First-principles data

Calculations on a Sn atom occupying an Al lattice site (SnAl) in orthorhombic CuAlSSe in I2₁2₁2₁, orthorhombic (on 1 of 8 sublattice sites) with r2SCAN+rVV10 yield a ΔE_sub of 2.76 eV.
Calculations on a Cl atom occupying a Te lattice site (ClTe) in tetragonal ordered HgS₀.₅Te₀.₅ in P-4m2, tetragonal (on 1 of 8 sublattice sites) with PBEsol yield a ΔE_sub of -0.42 eV.